First-principles data

InMe3 adsorbed on bare InP(110), coverage 0.68 per nm², reacted: split into InC2H6 (on In and P) and CH3 (on P), 1 In-C bond opened / ωB97M-V//r²SCAN+rVV10 (remark: the same calculation in r2SCAN+rVV10 missed its lab check; other products may be lower) / E<sub>ads</sub> for reactive adsorption from the gas phase (negative if exothermic) -1.84 eV
gaseous InBr3(OMe2), name: tribromo(dimethyl ether)indium / B2GP-PLYP-D3(BJ)//ωB97X-D3(BJ) (remark: not checked against measurements) / vertical ionization potential 10.21 eV / adiabatic ionisation energy 9.37 eV / VEA 0.44 eV / electron affinity (adiabatic, anion in loosely held pieces) 1.61 eV / vertical detachment energy (VDE) of the anion as a loosely bound fragment complex 3.46 eV
interstitial H near the interface of Al2O3 on 4H-SiC(0001), 2.5 Å into the 4H-SiC from interface 1, the Si face, (0001), of 4H-SiC against Al2O3, bonded to 1 C + 1 Si at charge +1, bonded to 3 Si at charge -1 / HSE (remark: one site in one model; a metastable level; this method missed its lab check) / defect level (0/-1) above E<sub>V</sub> of 4H-SiC 1.28 eV / 0/-1 charge-transition level with respect to the 4H-SiC CBM, positive below it 1.85 eV / 0/-1 trap level above the valence band edge of amorphous Al<sub>2</sub>O<sub>3</sub> 2.85 eV / (0/-1) charge transition level below the CBM of amorphous Al<sub>2</sub>O<sub>3</sub> 2.59 eV
O-site N in amorphous In-Zn mixed oxide ([In]:[Zn] = 1:5), at an O site originally bonded to Zn at 1.95 Å, Zn at 1.96 Å, Zn at 1.96 Å, Zn at 2.01 Å / HSE (remark: a learned potential made the glass; not checked against measurements, and a related check on crystals missed; a single hole may be bound too weakly; one site in one model) / effective two-electron correlation energy (U_eff) -0.45 eV
gas-phase reaction e + CF<sub>3</sub>SO<sub>3</sub>H → CF<sub>2</sub>SO<sub>2</sub>OH + F⁺ + 2e, parent molecule: trifluoromethanesulfonic acid / B2GP-PLYP-D3(BJ)//ωB97X-D3(BJ) (remark: not checked against measurements) / thermochemical threshold at 0 K 22.49 eV
rutile TiO<sub>2</sub>, interstitial Pd / r²SCAN (remark: the spin is unsure; a lower state may be missing) / number of unpaired electrons (q = +4) 0.0 / number of unpaired electrons (q = +3) 1 / number of unpaired electrons (q = +2) 0.0 / number of unpaired electrons (q = 0) 0.0 / m<sub>loc</sub>(Pd), q = +3, PAW-sphere projection 0.55 μB
vapor-phase conversion of Ti(CH<sub>3</sub>)Cl<sub>3</sub> and BH<sub>3</sub> into TiHCl<sub>3</sub> and BH<sub>2</sub>CH<sub>3</sub> by exchange of ligands / ωB97M-V//ωB97X-D3(BJ) / ratio of the Eckart tunneling-corrected to the uncorrected rate constant for the highest TS at 100 °C 1 / ratio of the Eckart tunneling-corrected to the uncorrected rate constant for the highest TS at 200 °C 1 / ratio of the Eckart tunneling-corrected to the uncorrected rate constant for the highest TS at 300 °C 1 / ratio of the Eckart tunneling-corrected to the uncorrected rate constant for the highest TS at 400 °C 1
diamond cubic Si (Fd-3m), Se on Si's site next to Se on Si's site, net spin 0 μB at charge +2 and 1 μB at charge +1 / r²SCAN (remark: such barriers missed their lab check, and real ones can be far lower) / Marcus barrier height for electron trapping at the defect with charge +2 1.37 eV / hole capture barrier E<sub>b</sub> (classical, CCD, initial charge state q = +1) 1.54 eV / non-radiative hole-capture barrier by Marcus theory, starting from charge state +1 1.73 eV
gaseous Ni(EtCp)(OH), name: (ethylcyclopentadienyl)(hydroxo)nickel / ωB97M-V//ωB97X-D3(BJ) (remark: spin-contaminated) / cation energy change on optimisation from the neutral molecule's geometry -0.25 eV
gas-phase reaction e + In(CF<sub>3</sub>) → CF<sub>3</sub>⁺ + In + 2e / PBE0-D3(BJ)//ωB97X-D3(BJ) (remark: not checked against measurements) / thermochemical threshold at 0 K 11.38 eV
amorphous In-Zn mixed oxide with a molar In-to-Zn ratio of 2:1, In atom (bonded to 6 O; 2.60 Å from the defect) at an O vacancy (charge +2; the missing O was bonded to 3 In and 1 Zn; nearest metals Zn at 1.9 Å, In at 2.3 Å, In at 2.6 Å, In at 2.7 Å and In at 3.2 Å) / r²SCAN (remark: not checked against measurements; a learned potential made the glass; without the cell's charged background, about 0.2 eV higher per unit of positive charge; with the core hole its sign may differ) / ΔE<sub>B</sub>(In 1s, initial state) with respect to the pristine-film In average -0.11 eV / ΔE<sub>B</sub>(In 1s, initial state) with respect to the same site in the defect-free cell -0.08 eV
Pd<sub>2</sub>Be (I4/mmm), r2SCAN structure / LAK + Boltzmann transport with a constant mean free path (remark: the same calculation in r2SCAN missed its lab check) / Hall carrier concentration n<sub>H</sub> at 295 K (from the magnitude of the mean R<sub>H</sub>) 14.0 ×10²² cm⁻³ / μ<sub>H</sub>/λ at 295 K (mean free path λ in nm) 0.483 cm² V⁻¹ s⁻¹
an isolated pair of neutral Te and Au atoms, lowest electronic state found, head-on collision, by centre-of-mass energy / scalar-relativistic LDA (remark: not checked against measurements) / distance of closest approach r<sub>0</sub> at E = 1 eV 1.923 Å / distance of closest approach r<sub>0</sub> at E = 3 eV 1.858 Å / distance of closest approach r<sub>0</sub> at E = 10 eV 1.714 Å / distance of closest approach r<sub>0</sub> at E = 30 eV 1.520 Å / distance of closest approach r<sub>0</sub> at E = 100 eV 1.267 Å / distance of closest approach r<sub>0</sub> at E = 300 eV 1.024 Å
bare Al(111), reaction HfCl4 → HfCl3* + Cl* (dissociative adsorption), 1.10 nm² cell / r²SCAN+rVV10 / ZPE correction to the activation barrier, relative to the adsorbed state -0.01 eV / ZPE correction to the transition state energy, referenced to the separated reactants 0.00 eV / zero-point energy correction to the adsorption energy before reaction 0.00 eV / difference in zero-point energy between the product and the separated reactants (product minus reactants) 0.00 eV
clean (110) surface of AlAs, reaction Be (adatom) + Al (top layer) → Be (top layer) + Al (adatom) (an adatom's exchange into the top layer), 1.36 nm² cell / rev-vdW-DF2//r²SCAN+rVV10 (remark: not checked against measurements) / E<sub>rxn</sub> -0.32 eV
(0001) surface of β-Si<sub>3</sub>N<sub>4</sub> bearing 6.0 NH<sub>2</sub> and 6.0 NH per square nanometer, band of the antisymmetric deformation of CH3 bonded to Si (2 modes per cell) at the reacting site after the step N-H* + SiMe2(NMe2)2 → N-SiMe(NMe2)2* + CH4, 1.5 nm² cell / r²SCAN+rVV10 (remark: such values missed their lab check in r2SCAN+rVV10; the product may have lower forms) / intensity-weighted centroid of the harmonic frequencies 1453 1/cm / harmonic vibrational frequency upon H-to-D isotopic substitution 1049 1/cm
monoclinic HfO<sub>2</sub>, Co-on-Hf substitution, charge 0, spin 5/2, about C1 symmetry, nucleus: O with 1 Co at 1.85 Å and 2 Hf at 2.09 to 2.16 Å, 1.85 Å from the atom with the most spin / r²SCAN on HSE06 geometries (remark: a lower, rearranged state exists) / electric quadrupole interaction constant eQV_zz/h of O-17 -1.59 MHz / Voronoi atomic spin population ρ 0.360 electrons
Nb<sub>2</sub>B<sub>3</sub> (Cmcm), r2SCAN structure, axes c < a < b / HSE06 + Boltzmann transport with a constant mean free path (remark: the same calculation in r2SCAN missed its lab check) / Hall carrier concentration n<sub>H</sub> at 295 K (from the magnitude of the mean R<sub>H</sub>) 12.6 ×10²² cm⁻³ / μ<sub>H</sub>/λ at 295 K (mean free path λ in nm) 0.451 cm² V⁻¹ s⁻¹
amorphous 5:1:6 indium-gallium-zinc oxide, O atom (of those within 4 Å) whose 1s level changes most at an O vacancy holding two H (charge 0) / LAK ΔSCF on r²SCAN geometries (remark: not checked against measurements; a learned potential made the glass; some sites include a lasting rearrangement of the glass) / mean shift in O 1s core-electron binding energy (ΔCEBE) across 4 sites, measured from the oxygen average in the defect-free film -0.23 eV / lowest O 1s core-level shift among 4 sites, relative to the mean O 1s binding energy of the defect-free film -0.46 eV / O 1s core-level shift (CLS) from the mean O 1s BE of the defect-free film, maximum across 4 sites 0.03 eV / 1σ spread of the O 1s core-level binding-energy shift over 4 sites 0.25 eV
the gas-phase ion-pair formation e⁻ + tBuNHNH2 → CH3C(CH2)(CH3)NHNH2⁺ (rearranged) + H⁻ + e⁻, parent molecule: tert-butylhydrazine / r²SCAN-D4//ωB97X-D3(BJ) (remark: not checked against measurements) / thermochemical threshold at 0 K 8.18 eV
the gas-phase ligand exchange BCl3 + AlH3 → BHCl2 + AlH2Cl / ωB97M-V//ωB97X-D3(BJ) / ratio of the Eckart tunneling-corrected to the uncorrected rate constant for the highest TS at 100 °C 1 / ratio of the Eckart tunneling-corrected to the uncorrected rate constant for the highest TS at 200 °C 1 / ratio of the Eckart tunneling-corrected to the uncorrected rate constant for the highest TS at 300 °C 1 / ratio of the Eckart tunneling-corrected to the uncorrected rate constant for the highest TS at 400 °C 1
A15 Nb<sub>3</sub>Te, r2SCAN structure / HSE / ballistic conductance per unit area across the (001) plane 0.597 ×10¹⁵ S/m² / ballistic conductance per unit area across the (110) plane 0.551 ×10¹⁵ S/m² / ballistic conductance per unit area across the (111) plane 0.552 ×10¹⁵ S/m²
Ce:Hf<sub>0.5</sub>Zr<sub>0.5</sub>O<sub>2</sub> in the antipolar Pbca phase, 6.25 cation% Ce, clamped to the polar phase's (001) plane at -2% biaxial strain, in its own lowest orientation, one quasi-random Hf15Zr15Ce2O64 cell / HSE06 on r²SCAN+rVV10 geometries (remark: not checked against measurements) / HOMO offset relative to the polar Pca2_1 film, with levels aligned at the anions -0.16 eV / ΔE<sub>CBM</sub> vs polar Pca21 film (anion alignment) -0.14 eV
gas-phase dissociative ionization e⁻ + InMe2(StBu) → InMe2⁺ + StBu + 2 e⁻ / r²SCAN-D4//ωB97X-D3(BJ) (remark: not checked against measurements) / thermochemical threshold at 0 K 8.96 eV